DFT results

Crystal & Symmetry & System & Method & Scalar surface stress ½ Tr f (positive if tensile) [N/m] \\
\hline
MgMoN2(0001) surface & P63/mmc & terminated by a half layer of Mg, with N beneath & r²SCAN & -0.6 \\
hexagonal-diamond Ge & P63/mmc & (10-11) surface, ending in Ge over Ge and Ge & r²SCAN & 1.6 \\